Computed values

With a collision-limit estimate on ωB97M-V//PBE0-D3(BJ), we obtain for the gas-phase reaction TeH(SH) → TeH + SH (remark: not checked against measurements; spin-orbit coupling is treated only roughly) an upper-limit estimate of log10(k∞ / s⁻¹) at T = 200 °C of -6.7, an upper-limit estimate of log10(k∞ / s⁻¹) at T = 300 °C of -2.7 and an upper-limit estimate of log10(k∞ / s⁻¹) at T = 400 °C of 0.1. With a collision-limit estimate on ωB97M-V//PBE0-D3(BJ), we obtain for the gas-phase reaction Zr(SiH3)(OMe)3 → Zr(SiH3)(OMe)2 + OMe (remark: not checked against measurements) an upper-limit estimate of log10(k∞ / s⁻¹) at T = 200 °C of -35.4, an upper-limit estimate of log10(k∞ / s⁻¹) at T = 300 °C of -25.9 and an upper-limit estimate of log10(k∞ / s⁻¹) at T = 400 °C of -19.1. Calculations on the gas-phase reaction ScCp2(OH) → ScCp2 + OH with a collision-limit estimate on ωB97M(2)//PBE0-D3(BJ) (remark: not checked against measurements) yield an upper-limit estimate of log10(k∞ / s⁻¹) at T = 200 °C of -36.9, an upper-limit estimate of log10(k∞ / s⁻¹) at T = 300 °C of -27.4 and an upper-limit estimate of log10(k∞ / s⁻¹) at T = 400 °C of -20.8. Calculations on the gas-phase reaction CuCl(vtms) → CuCl + SiMe3(vinyl) (vtms: vinyltrimethylsilane) with a collision-limit estimate on PBE0-D3(BJ) (remark: not checked against measurements) yield an upper-limit estimate of log10(k∞ / s⁻¹) at T = 200 °C of -1.9, an upper-limit estimate of log10(k∞ / s⁻¹) at T = 300 °C of 1.6 and an upper-limit estimate of log10(k∞ / s⁻¹) at T = 400 °C of 4.0. Calculations on the gas-phase reaction AlMe2Cl(NH3) → AlMe2Cl + NH3 with a collision-limit estimate on ωB97M(2)//PBE0-D3(BJ) (remark: not checked against measurements) yield an upper-limit estimate of log10(k∞ / s⁻¹) at T = 200 °C of 5.0, an upper-limit estimate of log10(k∞ / s⁻¹) at T = 300 °C of 7.1 and an upper-limit estimate of log10(k∞ / s⁻¹) at T = 400 °C of 8.6. Calculations on the gas-phase reaction Si(OMe)3(OCH2CF3) → Si(OMe)3 + OCH2CF3 with a collision-limit estimate on PBE0-D3(BJ) (remark: not checked against measurements) yield an upper-limit estimate of log10(k∞ / s⁻¹) at T = 200 °C of -34.6, an upper-limit estimate of log10(k∞ / s⁻¹) at T = 300 °C of -24.9 and an upper-limit estimate of log10(k∞ / s⁻¹) at T = 400 °C of -18.2. Calculations on the gas-phase reaction GaI → Ga + I with a collision-limit estimate on PBE0-D3(BJ) (remark: not checked against measurements; spin-orbit coupling is treated only roughly) yield an upper-limit estimate of log10(k∞ / s⁻¹) at T = 200 °C of -22.2, an upper-limit estimate of log10(k∞ / s⁻¹) at T = 300 °C of -15.8 and an upper-limit estimate of log10(k∞ / s⁻¹) at T = 400 °C of -11.3. With a collision-limit estimate on PBE0-D3(BJ), we obtain for the gas-phase reaction GaH2(SMe) → GaH2 + SMe (remark: not checked against measurements) an upper-limit estimate of log10(k∞ / s⁻¹) at T = 200 °C of -19.7, an upper-limit estimate of log10(k∞ / s⁻¹) at T = 300 °C of -13.2 and an upper-limit estimate of log10(k∞ / s⁻¹) at T = 400 °C of -8.6. Calculations on the gas-phase reaction ReI5 → ReI4 + I with a collision-limit estimate on ωB97M-V//PBE0-D3(BJ) (remark: not checked against measurements; unsure, as CCSD(T) disagrees; a ground state's spin is unsure) yield an upper-limit estimate of log10(k∞ / s⁻¹) at T = 200 °C of 5.8, an upper-limit estimate of log10(k∞ / s⁻¹) at T = 300 °C of 7.8 and an upper-limit estimate of log10(k∞ / s⁻¹) at T = 400 °C of 9.2. With a collision-limit estimate on CCSD(T)//PBE0-D3(BJ), we obtain for the gas-phase reaction PH2(NH2) → PH2 + NH2 (remark: not checked against measurements) an upper-limit estimate of log10(k∞ / s⁻¹) at T = 200 °C of -16.6, an upper-limit estimate of log10(k∞ / s⁻¹) at T = 300 °C of -10.6 and an upper-limit estimate of log10(k∞ / s⁻¹) at T = 400 °C of -6.4. Calculations on the gas-phase reaction SbH2(OEt) → SbH2 + OEt with a collision-limit estimate on CCSD(T)//PBE0-D3(BJ) (remark: not checked against measurements) yield an upper-limit estimate of log10(k∞ / s⁻¹) at T = 200 °C of -11.2, an upper-limit estimate of log10(k∞ / s⁻¹) at T = 300 °C of -5.9 and an upper-limit estimate of log10(k∞ / s⁻¹) at T = 400 °C of -2.2. With a collision-limit estimate on r2SCAN-D4//PBE0-D3(BJ), we obtain for the gas-phase reaction Cu(hfac)2(NH3) → Cu(hfac)2 + NH3 (hfac: hexafluoroacetylacetonato) (remark: not checked against measurements) an upper-limit estimate of log10(k∞ / s⁻¹) at T = 200 °C of 10.1, an upper-limit estimate of log10(k∞ / s⁻¹) at T = 300 °C of 11.1 and an upper-limit estimate of log10(k∞ / s⁻¹) at T = 400 °C of 11.9. Calculations on the gas-phase reaction Li(OAc) → Li + OAc with a collision-limit estimate on ωB97M-V//PBE0-D3(BJ) (remark: not checked against measurements) yield an upper-limit estimate of log10(k∞ / s⁻¹) at T = 200 °C of -40.1, an upper-limit estimate of log10(k∞ / s⁻¹) at T = 300 °C of -30.2 and an upper-limit estimate of log10(k∞ / s⁻¹) at T = 400 °C of -23.2. Calculations on the gas-phase reaction BCl2I → BCl2 + I with a collision-limit estimate on ωB97M(2)//PBE0-D3(BJ) (remark: not checked against measurements) yield an upper-limit estimate of log10(k∞ / s⁻¹) at T = 200 °C of -20.3, an upper-limit estimate of log10(k∞ / s⁻¹) at T = 300 °C of -13.9 and an upper-limit estimate of log10(k∞ / s⁻¹) at T = 400 °C of -9.4. With a collision-limit estimate on CCSD(T)//PBE0-D3(BJ), we obtain for the gas-phase reaction TiF4(NH3) → TiF4 + NH3 (remark: not checked against measurements) an upper-limit estimate of log10(k∞ / s⁻¹) at T = 200 °C of 8.1, an upper-limit estimate of log10(k∞ / s⁻¹) at T = 300 °C of 9.6 and an upper-limit estimate of log10(k∞ / s⁻¹) at T = 400 °C of 10.6. With a collision-limit estimate on ωB97M-V//PBE0-D3(BJ), we obtain for the gas-phase reaction ZrCp(NEtMe)3 → ZrCp(NEtMe)2 + NEtMe (remark: not checked against measurements) an upper-limit estimate of log10(k∞ / s⁻¹) at T = 200 °C of -17.1, an upper-limit estimate of log10(k∞ / s⁻¹) at T = 300 °C of -10.6 and an upper-limit estimate of log10(k∞ / s⁻¹) at T = 400 °C of -6.0.